When a sheet of BiSbTe3 (space group R3m) (2 layers) is calculated with DFT (PBEsol) (remark: doubtful), the E_vac − E_VBM is 4.8 eV.

When a 2D sheet of GeS₂ (germanium disulfide) (space group P4₂/nmc) (2 layers) is calculated with HSE06@PBE, the E_vac − E_VBM is 6.3 eV.

We ran DFT (PBEsol) on the (10-10) surface of AlVC2 (space group P63mc) (5.7 Å film) and found that its E_vac − E_VBM is 5.2 eV.

We ran vdW-DF-C09 on the (112̄0) face of GaInNSb (space group P3m1) (3.9 Å film) and found that its E_vac − E_VBM is 4.9 eV.

We ran DFT (PBE) on a sheet of Sn2Ge2TeSe3 (remark: doubtful) and found that its E_vac − E_VBM is 4.7 eV.

We ran DFT (PBE) on the (110) face of SnKCsCl₆ (space group F4̄3m) (11.2 Å film) and found that its E_vac − E_VBM is 7.2 eV.

We ran DFT (PBEsol) on the (11-20) surface of anti-CdCl2-type Cs2O (space group R-3m) (10.3 Å film) and found that its E_vac − E_VBM is 2.3 eV.

We ran DFT-LDA on a thin (0001)-oriented layer of Al₂O₃ (alumina) (about 13 Å thick) and found that its E_vac − E_VBM is 6.9 eV.